Calculated properties

Ba3GaN4Ti in C2 by r2SCAN meta-GGA -> density 5.35 g/cm³, energy above competing phases 33 meV/atom, cohesive energy 4.69 eV/atom
AgO5TiV in Pnma by r2SCAN meta-GGA -> density 4.51 g/cm³, energy above competing phases 24 meV/atom, cohesive energy 5.69 eV/atom
CsNaSi4Sr in P213 by r2SCAN meta-GGA -> density 2.85 g/cm³, energy above competing phases 36 meV/atom, cohesive energy 3.40 eV/atom
IrMo3Te5 in P-1 by r²SCAN+rVV10 -> density 7.53 g/cm³, energy above competing phases 32 meV/atom, cohesive energy 4.52 eV/atom, states at Fermi level 0.26 per eV per atom